At the WC level, rhombohedral Sc2Co3Ga (R-3m) (at 10 GPa) shows a density of states within about 0.2 eV of the Fermi energy of 1.104 states/eV per atom. According to r²SCAN, cubic calcium monoaluminate (Fd-3m) has a theoretical E_gap of 4.95 eV.